Computed values

At the PET-MAD-S 1.6 (machine-learned potential) level, Ge2 Hf1 Si2 Ta3 (Pm) shows a formation energy of -0.41 eV per atom. According to MACE-MPA-0 (machine-learned potential), As1 Cu1 Pd1 Sb1 Sr1 (P4/nmm) has a formation energy of -0.63 eV per atom. According to r²SCAN, Lu2 Mg1 S3 (P-3m1) has a formation energy of -1.94 eV per atom. At the vdW-DF-C09 level, Ba3 Se1 Si1 (Imma) shows a formation energy of -1.01 eV per atom. At the TM level, Cd3 Pb1 S4 (Pm) (remark: doubtful: it relaxed to a cell whose proportions differ from the given one's by over 8%) shows a formation energy of -0.52 eV per atom. At the r²SCAN level, Os2BC3 (Fmm2) shows a formation energy of 0.51 eV per atom. At the r²SCAN level, Ge1 Pd2 Se6 (C2/m) (remark: doubtful: it includes the strain energy of another functional's geometry) shows a formation energy of -0.28 eV per atom. At the LDA level, Co8Mn3FeGa4 (Pm-3m) (remark: doubtful: it includes the strain energy of another functional's geometry) shows a formation energy of -0.22 eV per atom. At the BLYP level, Sc4Ag2MgAl (R-3m) (remark: doubtful: it includes the strain energy of another functional's geometry) shows a formation energy of -0.27 eV per atom. According to r2SCAN+rVV10, Ca4 Co1 Ga8 Ni3 (Cm) has a formation energy of -0.48 eV per atom. According to r²SCAN, Cu1 Li1 O4 Sr2 (P4/mmm) has a formation energy of -2.18 eV per atom. At the HSE06 level, Co2 Ge2 La1 Zr1 (P-3m1) (remark: doubtful: it includes the strain energy of another functional's geometry) shows a formation energy of -0.52 eV per atom. At the HSE06 level, La1 Mn1 Pd1 Sb2 (P4/nmm) (remark: doubtful: it includes the strain energy of another functional's geometry) shows a formation energy of -0.81 eV per atom. At the r²SCAN level, Cs1 O8 Sc1 Te2 (P-3m1) shows a formation energy of -1.72 eV per atom. At the r²SCAN level, Au2 Ca4 Se1 (P2_1/m) shows a formation energy of -0.89 eV per atom. At the GGA-PBEsol level, LiHg2GaTe4 (I-4) shows a formation energy of -0.36 eV per atom. According to N12, Pb5 S3 Sn1 Te3 (Cm) (remark: doubtful: it includes the strain energy of another functional's geometry) has a formation energy of -0.31 eV per atom. According to HSE06, CdI3 (C2) (remark: doubtful: it includes the strain energy of another functional's geometry) has a formation energy of -0.62 eV per atom. According to vdW-DF3-opt2, C2 N1 Y6 (C2/m) (remark: doubtful: it includes the strain energy of another functional's geometry) has a formation energy of -0.68 eV per atom. According to RPA@r2SCAN, Cu1 Ti2 V3 (R-3m) has a formation energy of 0.04 eV per atom. According to SOGGA, As1 Cu3 Te4 (I-42m) has a formation energy of 0.03 eV per atom. At the GGA-PBEsol level, ordered Co3Al2.5Ga1.5 (Pm) (ordering with Pm symmetry, 58% of pairs unlike) shows a formation energy of -0.44 eV per atom. According to LAK, Se2 Y3 (R-3m) (remark: doubtful: it includes the strain energy of another functional's geometry) has a formation energy of -1.50 eV per atom. At the PET-OMat-S (machine-learned potential) level, Ag1 Al3 Co1 Ni1 (I4/mmm) shows a formation energy of -0.43 eV per atom.